Computed values

tetragonal Zn3BeSe4 (I-42m) / PET-OMat-S+D3(BJ) (machine-learned potential) / volume per atom 21 Å^3/atom
LaYGeMoO8 (I-4) / LC-ωPBE / volume per atom 13 Å^3/atom